DFT results

Task: estimate the DFT-PBE result for Zn₃AlGaO₆ [No. 160].
Answer: conduction-band effective mass 0.24 m_0

Task: estimate the DFT-PBEsol result for Cd₂HgSe₃ [No. 119].
Answer: softest optical mode frequency at q = 0 (negative if unstable) 26.74 1/cm

Task: estimate the DFT-PBEsol result for HgZnS₂ [No. 8].
Answer: conduction-band effective mass 0.07 m_0

Task: estimate the DFT-PBE result for an isolated sheet of NbTiS₄.
Answer: mean NN distance 2.465 Å, distance between the outermost atomic planes 3.078 Å, cell parameter a 3.344 Å, unit-cell edge length b 5.809 Å and avg. NN distance at the Ti site (6 neighbors) 2.463 Å

Q: What does HSE06@PBE give for sinoite (disilicon dinitride oxide)?
A: The calculated minimum vertical band gap is 6.504 eV.

Task: estimate the DFT-PBEsol result for YMn₂Sb₂ [No. 164].
Answer: average DOS within approximately ±0.2 eV of the Fermi level 0.646 states/eV per atom and largest on-site spin moment 3.440 Bohr magnetons

Task: estimate the MACE-MPA-0 (machine-learned potential) result for Ti₃VO₈ [No. 65] (biaxially strained by -2.4% in the (100) plane).
Answer: atomic volume 10.2 Å³/atom

Task: estimate the PET-MAD-S 1.6 (machine-learned potential) result for Cs₂SiCl₂F₄ [No. 139] (biaxially strained by +0.5% in the (110) plane).
Answer: atomic volume 22.9 Å³/atom